DFT results

r²SCAN on r²SCAN+rVV10 geometries predicts that the La-for-Hf substitution at a (011)-plane 90° domain wall with head-to-tail polarization in the Pca2_1 phase of HfO2 (b/c-exchange twin generated by (a,c,b), defect carrying charge -1 at (0, 0, 0) in the high-symmetry nonpolar cell, 1 per 74 Å² of twin wall, each O ion keeps its cation tetrahedron as the wall shifts) (remark: not checked against measurements) has an E_b of the pristine domain wall (same wall area) of 0.064 eV.
ωB97M-V//ωB97X-D3(BJ) predicts that the reaction CHClBr2⁺(g, rearranged) → CHClBr⁺(g) + Br(g) (remark: not checked against measurements) has a fragmentation energy at 0 K of 0.44 eV.
r²SCAN+rVV10 predicts that the reaction Hf(MeCp)2Me(OMe) → Hf(MeCp)2(OMe)* + Me* (Hf(MeCp)2Me(OMe) = methoxo(methyl)bis(methylcyclopentadienyl)hafnium) at a full inhibitor layer of acetic acid (bound by AcOH → C2H3O2* + ½ H2; 6.7 per nm²) on Cu (111), bare (1.48 nm² surface unit cell) (remark: an unconfirmed saddle; its electronic state is in doubt; the inhibitors move aside, over an unknown barrier) has a q_Bader of the reacting Cu atom at the transition state of 0.46 e, a q_Bader of the reacting Hf atom at the transition state of 2.03 e and a q_Bader of the reacting C atom at the transition state of -0.27 e.
HISS gives an O vacancy near the interface of amorphous HfO2 on amorphous InGaZn4O7 (2.0 Å into the amorphous InGaZn4O7 from interface 2, at a site bonded to 1 Ga + 1 In + 2 Zn) (remark: one site in one model; one charge is only metastable; the defect moves or rebonds away from this site; includes a wider rearrangement of the stack; not converged with the cell's size; a lower structure may be missing; the same calculation in HSE06 missed its lab check) a (+2/+1) charge transition level above the a-InGaZn4O7 VBM of 4.56 eV.
HSE06 predicts that WS2 (2H, freestanding monolayer, 4% biaxial tension) with Cl in place of one S atom (remark: a shallow level, mostly set by the cell's size; depends on the cell's size; such values missed their lab check) has a (+/0) defect level above the top of the valence band of 0.88 eV, a (+/0) defect level below the bottom of the conduction band of 0.50 eV and an ε(+1/0) − E_vac of -5.01 eV.
HISS predicts that a Si dangling bond (backed by three O) near the interface of nitrided SiO2 on Si(001) (5.9 Å into the amorphous SiO2 from interface 1) (remark: one site in one model; one charge is only metastable; the same calculation in HSE06 missed its lab check) has a Fermi energy relative to the Si VBM at which charge states 0 and -1 are equally stable of 2.24 eV.
r²SCAN with semicore states gives a Zn atom (bonded to 4 O at 1.93 to 2.02 Å) in reduced-density amorphous InGaZnO4 (ρ = 4.75 g cm⁻³) (pristine structure from quench run 3) (remark: such values missed their lab check; a learned potential made the glass) a nuclear quadrupole coupling constant C_Q of ⁶⁷Zn of -16.3 MHz.
a collision-limit estimate on PBE0-D3(BJ) gives the gas-phase reaction GaF → Ga + F (remark: not checked against measurements) a log10(k∞,max/s⁻¹) at 200 °C of -47.2, a log10(k∞,max/s⁻¹) at 300 °C of -36.3 and a log10(k∞,max/s⁻¹) at 400 °C of -28.6.
r²SCAN on r²SCAN+rVV10 geometries gives a free-standing ZrO2 slab (parent phase: monoclinic P21/c, orientation: (001), cation layers: 6) (surface loading of 2 H2O for every 27 Å² of each face) (remark: the same calculation in r2SCAN+rVV10 missed its lab check) an E_surf (mean of both faces, relative to the crystal and free H2O at 0 K) of -0.1 J/m2 and a total-energy change on adsorption per H2O added to the pristine slab (negative if stabilizing) of -1.401 eV.
LAK on r²SCAN geometries predicts that an O atom (bonded to 2 In and 2 Zn at 1.92 to 2.19 Å) in amorphous In-Ga-Zn oxide (In:Ga:Zn = 3:1:2) (defect-free, quenched sample 5) (remark: such values missed their lab check; a learned potential made the glass) has a NQCC C_Q for ¹⁷O of -2.56 MHz.
rev-vdW-DF2//r²SCAN+rVV10 gives the reaction TiCl4 → TiCl2* + Cl* + Cl* (in which further bonds part too) on Mo (110), bare (1.12 nm² surface unit cell) (remark: not checked against measurements; other bonds change too) a ΔE_rxn (separated reactants → adsorbed products) of -3.77 eV.
ωB97M(2)//PBE0-D3(BJ) predicts that the gas-phase reaction WOBr → WO + Br (remark: not checked against measurements; spin-orbit coupling is treated only roughly; a ground state's spin is unsure) has a heat of reaction, ΔH, at 298 K of 379.4 kJ/mol.